Computed values

According to transition-state theory on optB88-vdW//r2SCAN+rVV10, the reaction C8H18O3P* + H2O → OctPO3H2 + OH* at a full inhibitor layer of octylphosphonic acid (bound by OctPO3H2 + OH* → PC8H18O3* + H2O; 4.1 per nm²) on amorphous SiO2 with 4.1 OH per nm² (1.45 nm² cell, gas at 10 Pa) (remark: r2SCAN+rVV10 missed its lab check on layers' densities and losses; a higher saddle may lie on the way; no saddle was found; one patch of a glass that a learned potential made; the loss may only thin the layer; the reference surface relaxed to a lower form; the slab has a lower form) has a log10 of the net rate per site in s⁻¹ at 150 °C, ignoring competing reactions of -5.6, a log10 of the net rate per site in s⁻¹ at 250 °C, ignoring competing reactions of -2.5, a log10 of the net rate per site in s⁻¹ at 350 °C, ignoring competing reactions of -0.4 and a log10 of the net rate per site in s⁻¹ at 450 °C, ignoring competing reactions of 1.1.
According to transition-state theory on rev-vdW-DF2//r2SCAN+rVV10, the reaction RuO4 → RuO3* + O* at a full inhibitor layer of acetic acid (bound by AcOH → C2H3O2* + ½ H2; 5.6 per nm²), less one molecule per cell, on bare (100) face of TiN (1.78 nm² cell, gas at 10 Pa) (remark: not checked against measurements; an unconfirmed saddle; its electronic state is in doubt; the product can fall back, so it assumes a further step that takes 1 s; with estimated vibrations) has a log10 of the net rate per site in s⁻¹ at 150 °C, ignoring competing reactions of -7.3, a log10 of the net rate per site in s⁻¹ at 250 °C, ignoring competing reactions of -5.8 and a log10 of the net rate per site in s⁻¹ at 350 °C, ignoring competing reactions of -4.7.
At the transition-state theory on r2SCAN+rVV10 level, the reaction RuCp2 → Ru(C5H5)* + C5H5* (RuCp2 = bis(cyclopentadienyl)ruthenium) on amorphous MoO3 with 4.1 OH per nm² (a model of molybdenum's native oxide) (1.46 nm² cell, gas at 10 Pa) (remark: this method missed its lab check on sticking probabilities; a higher saddle may lie on the way; a lower path may exist; a structure isn't fully relaxed; an electron probably moves on adsorption; one patch of a glass that a learned potential made; the adsorbed molecule is an ion; the path was followed in a higher electronic state; the product can fall back, so it assumes a further step that takes 1 s; the saddle covers only part of the step; with estimated vibrations) shows a log10 of the net rate per site in s⁻¹ at 150 °C, ignoring competing reactions of -34.1, a log10 of the net rate per site in s⁻¹ at 250 °C, ignoring competing reactions of -29.9, a log10 of the net rate per site in s⁻¹ at 350 °C, ignoring competing reactions of -27.2 and a log10 of the net rate per site in s⁻¹ at 450 °C, ignoring competing reactions of -25.2.
According to transition-state theory on optB88-vdW//r2SCAN+rVV10, the reaction [C6H6N]* + MoO2Cl2 → Cl* + [C6H6N]MoO2Cl at a full inhibitor layer of aniline (bound by aniline → C6H6N* + ½ H2; 3.0 per nm²) on pristine Rh(111) (0.99 nm² cell, gas at 10 Pa) (remark: not checked against measurements; an unconfirmed saddle; its electronic state is in doubt; r2SCAN+rVV10's magnetism here may be an artefact; the separated products may be too high; with estimated vibrations) has a log10 of the net rate per site in s⁻¹ at 250 °C, ignoring competing reactions of 0.3, a log10 of the net rate per site in s⁻¹ at 400 °C, ignoring competing reactions of 0.2 and a log10 of the net rate per site in s⁻¹ at 550 °C, ignoring competing reactions of 0.2.
According to transition-state theory on optB88-vdW//r2SCAN+rVV10, the reaction MoO2Cl2 → MoO2Cl* + Cl* on Ge(100)-2×1:H, with a single H on every dimer atom (1.28 nm² cell, gas at 10 Pa) (remark: r2SCAN+rVV10 missed its lab check on sticking probabilities; a lower path may exist; the product can fall back, so it assumes a further step that takes 1 s; with estimated vibrations) has a log10 of the net rate per site in s⁻¹ at 150 °C, ignoring competing reactions of -13.7, a log10 of the net rate per site in s⁻¹ at 250 °C, ignoring competing reactions of -13.5, a log10 of the net rate per site in s⁻¹ at 350 °C, ignoring competing reactions of -13.5 and a log10 of the net rate per site in s⁻¹ at 450 °C, ignoring competing reactions of -13.4.
According to transition-state theory on r2SCAN+rVV10, the reaction CH3S* + H2 → MeSH + H* at a full inhibitor layer of methanethiol (bound by MeSH → CH3S* + ½ H2; 6.3 per nm²) on pristine Ru(0001) (1.57 nm² cell, gas at 10 Pa) (remark: this method missed its lab check on layers' densities and losses; the loss may only thin the layer) has a log10 of the net rate per site in s⁻¹ at 150 °C, ignoring competing reactions of -9.0, a log10 of the net rate per site in s⁻¹ at 250 °C, ignoring competing reactions of -6.0, a log10 of the net rate per site in s⁻¹ at 350 °C, ignoring competing reactions of -3.9 and a log10 of the net rate per site in s⁻¹ at 450 °C, ignoring competing reactions of -2.4.
According to transition-state theory on r2SCAN+rVV10, the reaction [C4H9S]* + Hf(NMe2)4 → NMe2* + [C4H9S]Hf(NMe2)3 (Hf(NMe2)4 = tetrakis(dimethylamido)hafnium) at a full inhibitor layer of butanethiol (bound by BuSH → C4H9S* + ½ H2; 6.5 per nm²), less one molecule per cell, on bare NiAl(110) (0.92 nm² cell, gas at 10 Pa) (remark: not checked against measurements; a lower path may exist; a surface atom is drawn up, over an unknown barrier; an inhibitor lifts off the surface, over an unknown barrier; from a constrained structure, not a true saddle; the final products' energy is unknown; the reference layer relaxed to a lower form; with estimated vibrations) has a log10 of the net rate per site in s⁻¹ at 150 °C, ignoring competing reactions of -40.2, a log10 of the net rate per site in s⁻¹ at 250 °C, ignoring competing reactions of -33.8 and a log10 of the net rate per site in s⁻¹ at 350 °C, ignoring competing reactions of -29.4.
At the transition-state theory on optB88-vdW//r2SCAN+rVV10 level, the reaction [C6H6N]* + CoCp(CO)2 → C5H5* + [C6H6N]Co(CO)2 (CoCp(CO)2 = dicarbonyl(cyclopentadienyl)cobalt) at a full inhibitor layer of aniline (bound by aniline → C6H6N* + ½ H2; 5.4 per nm²), less one molecule per cell, on pristine Cu(111) (1.48 nm² cell, gas at 10 Pa) (remark: not checked against measurements; a higher saddle may lie on the way; a lower path may exist; an inhibitor lifts off the surface, over an unknown barrier; from a constrained structure, not a true saddle; with estimated vibrations) shows a log10 of the net rate per site in s⁻¹ at 150 °C, ignoring competing reactions of -26.6, a log10 of the net rate per site in s⁻¹ at 250 °C, ignoring competing reactions of -21.7 and a log10 of the net rate per site in s⁻¹ at 350 °C, ignoring competing reactions of -18.3.
According to transition-state theory on HSE06-D3(BJ)//r2SCAN+rVV10, the reaction OH* + BuSH → SBu* + H2O (BuSH = butanethiol) on hydroxyl-covered (-111) face of monoclinic-phase HfO2 with 2.3 singly coordinated and 2.3 bridging OH species per nm² (1.31 nm² cell, gas at 10 Pa) (remark: r2SCAN+rVV10 missed its lab check on sticking probabilities; a lower path may exist; with estimated vibrations) has a log10 of the net rate per site in s⁻¹ at 150 °C, ignoring competing reactions of 3.8, a log10 of the net rate per site in s⁻¹ at 250 °C, ignoring competing reactions of 4.2, a log10 of the net rate per site in s⁻¹ at 350 °C, ignoring competing reactions of 4.0 and a log10 of the net rate per site in s⁻¹ at 450 °C, ignoring competing reactions of 3.8.
According to transition-state theory on rev-vdW-DF2//r2SCAN+rVV10, the reaction Ru(chd)(CO)2* + H2 → Ru(chd)(CO)2(H2) (which leaves the surface) on AlN(0001), with NH2 on three in four of the top Al atoms and NH3 on the rest, carrying the product of Ru(chd)(CO)3 → Ru(chd)(CO)2* + CO (1.00 nm² cell, gas at 10 Pa) (remark: not checked against measurements; a barrierless path may exist; the polar slab has an unscreened field; the surface rearranged as it relaxed) has a log10 of the net rate per site in s⁻¹ at 150 °C, ignoring competing reactions of 2.1, a log10 of the net rate per site in s⁻¹ at 250 °C, ignoring competing reactions of 2.6, a log10 of the net rate per site in s⁻¹ at 350 °C, ignoring competing reactions of 3.0 and a log10 of the net rate per site in s⁻¹ at 450 °C, ignoring competing reactions of 3.3.
At the transition-state theory on r2SCAN+rVV10 level, the reaction Si-H* + MoO2(acac)2 → Si-MoO2(acac)* + Hacac (MoO2(acac)2 = bis(acetylacetonato)dioxomolybdenum) on Si(100)-2×1:H, with a single H on every dimer atom (2.36 nm² cell, gas at 10 Pa) (remark: this method missed its lab check on sticking probabilities; with estimated vibrations) shows a log10 of the net rate per site in s⁻¹ at 150 °C, ignoring competing reactions of -18.5, a log10 of the net rate per site in s⁻¹ at 250 °C, ignoring competing reactions of -15.5, a log10 of the net rate per site in s⁻¹ at 350 °C, ignoring competing reactions of -13.4 and a log10 of the net rate per site in s⁻¹ at 450 °C, ignoring competing reactions of -11.8.
At the transition-state theory on optB88-vdW//r2SCAN+rVV10 level, the reaction [C4H9S]* + AlCl3 → Cl* + [C4H9S]AlCl2* at a full inhibitor layer of butanethiol (bound by BuSH → C4H9S* + ½ H2; 6.1 per nm²) on pristine W(110) (1.48 nm² cell, gas at 10 Pa) (remark: not checked against measurements; from a constrained structure, not a true saddle; other bonds change too; the top may be a constrained point on the way into the layer; with estimated vibrations) shows a log10 of the net rate per site in s⁻¹ at 150 °C, ignoring competing reactions of -29.7, a log10 of the net rate per site in s⁻¹ at 250 °C, ignoring competing reactions of -23.9 and a log10 of the net rate per site in s⁻¹ at 350 °C, ignoring competing reactions of -19.9.